Within r2SCAN, UGaGe2 [P4/mmm] is found to have a bulk modulus of 87 GPa.